r2SCAN gives Sc2GaF9 (space group P-3m1) (remark: doubtful: two programs disagree under PBEsol) a nearest-neighbor distance averaged over all atoms of 1.942 Å and an average distance from Ga to its 6 nearest neighbors of 1.893 Å.